According to r2SCAN, Ge2TeSe(10-14) (space group R-3m) has a valence band maximum below the vacuum level of 4.46 eV.
According to r2SCAN+rVV10, GeAsSe(100) (space group C2/m) has a valence band maximum below the vacuum level of 4.96 eV.
According to r2SCAN, a (101) slab of PtSe (platinum selenide) (space group P42/mmc) has a valence band maximum below the vacuum level of 5.41 eV.
According to r2SCAN+rVV10, a (11-20) slab of Mg4CdSe5 (magnesium cadmium selenide) (space group P3m1) has a valence band maximum below the vacuum level of 6.21 eV.
At the r2SCAN level, strontium lanthanum gallate(010) (space group Cmcm) shows a valence band maximum below the vacuum level of 4.49 eV.
According to r2SCAN+rVV10, the (011) surface of NaMgBO3 (space group C2/c) has a valence band maximum below the vacuum level of 4.76 eV.
According to r2SCAN, the (11-2) surface of Ca5Si2N6 (space group C2/m) has a valence band maximum below the vacuum level of 2.79 eV.
At the r2SCAN level, cubic perovskite PaKO3(100) shows a valence band maximum below the vacuum level of 4.49 eV.
At the r2SCAN+rVV10 level, palmierite-type barium orthovanadate(0001) shows a valence band maximum below the vacuum level of 4.74 eV.
At the r2SCAN level, Sr2K3SbO6(131) (space group C2/m) shows a valence band maximum below the vacuum level of 3.45 eV.
At the r2SCAN+rVV10 level, Sb2TeCl(0001) (space group R-3m) shows a valence band maximum below the vacuum level of 4.15 eV.
At the r2SCAN level, orthorhombic yttrium manganite(100) (space group Pnma) shows a valence band maximum below the vacuum level of 4.72 eV.
According to r2SCAN, a (011) slab of TlIn2GaTe4 (thallium indium gallium telluride) (space group I222) has a valence band maximum below the vacuum level of 4.52 eV.
According to r2SCAN, a (10-10) slab of greenockite (cadmium sulfide) has a valence band maximum below the vacuum level of 6.20 eV. Measurements on CdS (P63mc) find an ionisation energy of 7.21 eV.
At the r2SCAN+rVV10 level, the (0001) surface of TlScSe2 (space group R-3m) shows a valence band maximum below the vacuum level of 3.97 eV.
At the r2SCAN level, Ag2BaSiS4(010) (space group I222) shows a valence band maximum below the vacuum level of 5.28 eV.